Simulation summary

## RhCo<sub>3</sub> in Pm-3m, No. 221
HSE06 hybrid DFT results
computed band gap: 0.00 eV

## Mg4Pt2GaGe in P-6m2, (11-20) surface, 10.9 Å film
HSE06 hybrid DFT results
computed band gap: 0.00 eV

## CoPdNi<sub>2</sub> (100) surface in I-4m2, No. 119, 5.4 Å film
HISS results
computed band gap: 0.00 eV

## Hf2Au8Zn in Immm, (001) surface, 19.0 Å film
mBEEF results
computed band gap: 0.00 eV

## Cd5SSeTe3 in Cm
HISS results
computed band gap: 1.51 eV

## LaPd in P2<sub>1</sub>/m, No. 11
HSEsol results
computed band gap: 0.00 eV

## Ta<sub>2</sub>MnFe in Fm-3m, No. 225
LDA (VWN) results
computed band gap: 0.00 eV

## FePtPdNi (11-20) surface in R3m, No. 160, 6.7 Å film
HSE06 hybrid DFT results
computed band gap: 0.00 eV